{"formula": "additional boron atom in the amorphous Ru37Ta37N26 matrix", "case": "starting positions at the largest voids, after relaxation, mean over sites", "xc": "RPBE on r2SCAN geometries", "remark": "not checked against measurements; a learned potential made the glass", "formation energy in the B-rich limit (bulk B reference) [eV]": 0.18}
{"formula": "Mn substituting for Al at the coincidence interface of RuAl(110) with O-terminated α-quartz SiO2(0001)", "case": "substituting for Al 0.6 Å from the interface plane, one solute atom per 1.26 nm², matched at 10:6 surface cells, rotated by 0°, SiO2 strained by 1.1% and -1%", "xc": "r²SCAN", "remark": "not checked against measurements; an idealized interface, with no sites tried inside the SiO2; the partner has distorted; the host has moments that may be an artifact; the interface was relaxed in a higher electronic state", "segregation energy relative to a substitutional site in bulk RuAl (negative = favorable segregation) [eV]": -0.20}